Simulation summary

* aqueous [Ba(OH)2(H2O)6], distorted square antiprismatic, singlet: ωB97M-V/SMD//B3LYP-D4 with no outer waters Ba–hydroxido Wiberg BO 0.04, barium–water Wiberg bond order (WBO) 0.04